Simulation summary

At the LDA level, CaPb3O2Po2 (Imma) (remark: doubtful: it includes the strain energy of another functional's geometry) shows an energy of mixing from Pb2OPo and Ca2OPo in the P4/nmm structure of 74.40 meV/atom.